Computed values

Formula, Symmetry, Case, Functional, Result
CoPd, #51, +3% isotropic strain within the (001) plane, SevenNet-l3i5 (machine-learned potential), E(ε) − E(0) 17.22 meV per atom; half-trace of the in-plane stress tensor (compression negative) 6.606 GPa
Ba2ZnAl, #44, -, N12, volume 31 A^3/atom